First-principles data

We ran DFT-LDA on cubic CsAg3Br4 (Pm-3m) (remark: doubtful: the cell and its end members may not have kept one structure) and found that its AgBr–CsBr mixing energy (Fm-3m endmembers as reference) is 302.1 meV atom⁻¹.
We ran DFT-LDA on tetragonal CsAgBr2 (P4/mmm) (remark: doubtful: the cell and its end members may not have kept one structure) and found that its AgBr–CsBr mixing energy (Fm-3m endmembers as reference) is 327.3 meV atom⁻¹.